LAK on r²SCAN geometries run on a-InGaZnO4 (cooling rate 270 K/ps), In atom (bonded to 6 O; to 5 O without the defect; 3.28 Å from the defect) at interstitial H (charge -1; as a hydroxyl; nearest metals Zn at 2.6 Å, Zn at 2.7 Å, Zn at 2.8 Å, In at 2.9 Å and In at 3.3 Å) (remark: such values missed their lab check, which had only other elements; a learned potential made the glass; metals trap two of the electrons, and in HSE06 such forms are almost never as stable as charge +1; includes a lasting rearrangement of the glass) finished: indium-115 quadrupolar coupling C_Q = 164 MHz